Computed values

r2SCAN gives orthorhombic Y4SnGeC in Cmcm a solar-weighted absorptance of an optically thick sample of 55 %, a T_vis of a 10 nm film of 28 %, a hyperbolic window width of 0.00 eV and an absorptive part ε2 of the interband dielectric function averaged from 800 to 2500 nm of 18.
r2SCAN gives LaAc3N4 in Cmmm a solar-weighted absorptance of an optically thick sample of 76 %, a T_vis of a 10 nm film of 69 %, a hyperbolic window width of 0.00 eV and an absorptive part ε2 of the interband dielectric function averaged from 800 to 2500 nm of 4.5.
r²SCAN+rVV10 gives rhombohedral GdI in R-3m a solar-weighted absorptance of an optically thick sample of 71 %, a T_vis of a 10 nm film of 51 %, a hyperbolic window width of 0.00 eV and an absorptive part ε2 of the interband dielectric function averaged from 800 to 2500 nm of 5.1.
r2SCAN predicts that rhombohedral La2ZnRhO6 in R-3 has a solar-weighted absorptance of an optically thick sample of 80 %, a T_vis of a 10 nm film of 78 % and an absorptive part ε2 of the interband dielectric function averaged from 800 to 2500 nm of 1.4.
r2SCAN gives tetragonal CeRhC2 in P43 a solar-weighted absorptance of an optically thick sample of 56 %, a T_vis of a 10 nm film of 25 %, a hyperbolic window width of 0.00 eV and an absorptive part ε2 of the interband dielectric function averaged from 800 to 2500 nm of 9.9.
r2SCAN predicts that Cu2SnS3 in Cmc21 has a solar-weighted absorptance of an optically thick sample of 70 %, a T_vis of a 10 nm film of 51 %, a hyperbolic window width of 0.00 eV and an absorptive part ε2 of the interband dielectric function averaged from 800 to 2500 nm of 4.9.
r²SCAN+rVV10 predicts that orthorhombic Cs2Bi3 in Fmmm has a solar-weighted absorptance of an optically thick sample of 65 %, a T_vis of a 10 nm film of 53 %, a hyperbolic window width of 0.00 eV and an absorptive part ε2 of the interband dielectric function averaged from 800 to 2500 nm of 11.
r²SCAN+rVV10 gives orthorhombic TlCuZrTe2S in Cmcm a solar-weighted absorptance of an optically thick sample of 60 %, a T_vis of a 10 nm film of 30 %, a hyperbolic window width of 0.00 eV and an absorptive part ε2 of the interband dielectric function averaged from 800 to 2500 nm of 6.8.
r²SCAN+rVV10 gives hexagonal Sr2Ag2BiSb in P-6m2 a solar-weighted absorptance of an optically thick sample of 56 %, a T_vis of a 10 nm film of 16 %, a hyperbolic window width of 0.00 eV and an absorptive part ε2 of the interband dielectric function averaged from 800 to 2500 nm of 4.1.
r2SCAN gives MnP-type FeAs in Pnma a solar-weighted absorptance of an optically thick sample of 45 %, a T_vis of a 10 nm film of 17 %, a hyperbolic window width of 0.00 eV and an absorptive part ε2 of the interband dielectric function averaged from 800 to 2500 nm of 33.
r²SCAN+rVV10 predicts that orthorhombic SrAlSb in Pnma has a solar-weighted absorptance of an optically thick sample of 58 %, a T_vis of a 10 nm film of 24 %, a hyperbolic window width of 0.06 eV and an absorptive part ε2 of the interband dielectric function averaged from 800 to 2500 nm of 4.4.
r²SCAN+rVV10 predicts that trigonal Bi2Sn2Te5 in P-3m1 has a solar-weighted absorptance of an optically thick sample of 39 %, a T_vis of a 10 nm film of 11 %, a hyperbolic window width of 0.00 eV and an absorptive part ε2 of the interband dielectric function averaged from 800 to 2500 nm of 30.
r2SCAN gives cubic VFeRuGa in F-43m a solar-weighted absorptance of an optically thick sample of 38 %, a T_vis of a 10 nm film of 8 % and an absorptive part ε2 of the interband dielectric function averaged from 800 to 2500 nm of 25.
r2SCAN predicts that orthorhombic LaYbS3 in Cmcm has a solar-weighted absorptance of an optically thick sample of 79 %, a T_vis of a 10 nm film of 80 %, a hyperbolic window width of 0.00 eV and an absorptive part ε2 of the interband dielectric function averaged from 800 to 2500 nm of 5.0.
r²SCAN+rVV10 predicts that monoclinic La4Bi2SbAs in P2/m has a solar-weighted absorptance of an optically thick sample of 62 %, a T_vis of a 10 nm film of 41 %, a hyperbolic window width of 0.00 eV and an absorptive part ε2 of the interband dielectric function averaged from 800 to 2500 nm of 11.
r²SCAN+rVV10 predicts that hexagonal BaIn2Sb2 in P63/mmc has a solar-weighted absorptance of an optically thick sample of 57 %, a T_vis of a 10 nm film of 24 %, a hyperbolic window width of 0.00 eV and an absorptive part ε2 of the interband dielectric function averaged from 800 to 2500 nm of 2.2.
r2SCAN predicts that orthorhombic Ba2AgSn3 in Fmmm has a solar-weighted absorptance of an optically thick sample of 55 %, a T_vis of a 10 nm film of 30 %, a hyperbolic window width of 0.00 eV and an absorptive part ε2 of the interband dielectric function averaged from 800 to 2500 nm of 18.
r2SCAN gives trigonal LiVS2 in P-3m1 a solar-weighted absorptance of an optically thick sample of 72 %, a T_vis of a 10 nm film of 64 % and an absorptive part ε2 of the interband dielectric function averaged from 800 to 2500 nm of 8.4.
r2SCAN gives tetragonal MoAlSb in I4mm a solar-weighted absorptance of an optically thick sample of 51 %, a T_vis of a 10 nm film of 15 %, a hyperbolic window width of 0.00 eV and an absorptive part ε2 of the interband dielectric function averaged from 800 to 2500 nm of 5.8.
r2SCAN predicts that hexagonal LuAuGe in P63mc has a solar-weighted absorptance of an optically thick sample of 49 %, a T_vis of a 10 nm film of 14 %, a hyperbolic window width of 0.00 eV and an absorptive part ε2 of the interband dielectric function averaged from 800 to 2500 nm of 14.
r2SCAN predicts that hexagonal La5Sn3N in P63/mcm has a solar-weighted absorptance of an optically thick sample of 54 %, a T_vis of a 10 nm film of 27 %, a hyperbolic window width of 0.00 eV and an absorptive part ε2 of the interband dielectric function averaged from 800 to 2500 nm of 22.
r2SCAN gives cubic Ir3Sn7 in Im-3m a solar-weighted absorptance of an optically thick sample of 47 %, a T_vis of a 10 nm film of 16 % and an absorptive part ε2 of the interband dielectric function averaged from 800 to 2500 nm of 21.
r²SCAN+rVV10 gives Ba3Zn2As2P2 in C2/m a solar-weighted absorptance of an optically thick sample of 67 %, a T_vis of a 10 nm film of 41 %, a hyperbolic window width of 0.14 eV and an absorptive part ε2 of the interband dielectric function averaged from 800 to 2500 nm of 1.1.
r²SCAN+rVV10 gives rhombohedral ordered TiSe0.5S1.5 in R-3m a solar-weighted absorptance of an optically thick sample of 61 %, a T_vis of a 10 nm film of 42 %, a hyperbolic window width of 0.00 eV and an absorptive part ε2 of the interband dielectric function averaged from 800 to 2500 nm of 9.6.
r²SCAN+rVV10 gives SrInP in Pnma a solar-weighted absorptance of an optically thick sample of 63 %, a T_vis of a 10 nm film of 31 %, a hyperbolic window width of 0.00 eV and an absorptive part ε2 of the interband dielectric function averaged from 800 to 2500 nm of 6.3.
r²SCAN+rVV10 predicts that tetragonal Ba2Sc2Si2O in I4/mmm has a solar-weighted absorptance of an optically thick sample of 58 %, a T_vis of a 10 nm film of 36 %, a hyperbolic window width of 0.00 eV and an absorptive part ε2 of the interband dielectric function averaged from 800 to 2500 nm of 16.
r²SCAN+rVV10 gives B2 USb a solar-weighted absorptance of an optically thick sample of 49 %, a T_vis of a 10 nm film of 23 % and an absorptive part ε2 of the interband dielectric function averaged from 800 to 2500 nm of 26.
r2SCAN predicts that hexagonal SrAl2Si2 in P63/mmc has a solar-weighted absorptance of an optically thick sample of 58 %, a T_vis of a 10 nm film of 29 %, a hyperbolic window width of 0.00 eV and an absorptive part ε2 of the interband dielectric function averaged from 800 to 2500 nm of 3.7.
r2SCAN predicts that trigonal Y2CmN3 in P-3m1 has a solar-weighted absorptance of an optically thick sample of 72 %, a T_vis of a 10 nm film of 57 %, a hyperbolic window width of 0.00 eV and an absorptive part ε2 of the interband dielectric function averaged from 800 to 2500 nm of 6.2.
r²SCAN+rVV10 predicts that trigonal RbKHgZnAs2 in P3m1 has a solar-weighted absorptance of an optically thick sample of 70 %, a T_vis of a 10 nm film of 51 %, a hyperbolic window width of 0.00 eV and an absorptive part ε2 of the interband dielectric function averaged from 800 to 2500 nm of 5.7.
r²SCAN+rVV10 predicts that tetragonal Ag2AuSbSe4 in I-4 has a solar-weighted absorptance of an optically thick sample of 68 %, a T_vis of a 10 nm film of 54 %, a hyperbolic window width of 0.00 eV and an absorptive part ε2 of the interband dielectric function averaged from 800 to 2500 nm of 11.
r²SCAN+rVV10 gives monoclinic La4GeBi2Se in P2/m a solar-weighted absorptance of an optically thick sample of 62 %, a T_vis of a 10 nm film of 44 %, a hyperbolic window width of 0.00 eV and an absorptive part ε2 of the interband dielectric function averaged from 800 to 2500 nm of 14.